At the RPBE level, Ni diffusion along the Σ3 (112)[1-10] symmetric tilt grain boundary in fcc Al (remark: the same calculation in r2SCAN missed its lab check) shows an energy of substitutional Ni above the most favourable Ni configuration there of 0.20 eV, an energy of the Ni–vacancy pair on the Al lattice sites above the Ni ground-state configuration there of 0.47 eV and an energy of the Ni interstitial/interstitialcy relative to the lowest-energy Ni configuration there of 0.00 eV.